GaAlO$_{3}$ (Cc, No. 9) was studied in r²SCAN, for one domain at 0 K, where its absolute value of the piezoelectric charge constant d$_{33}$ along the c axis equals 1.6 pC/N.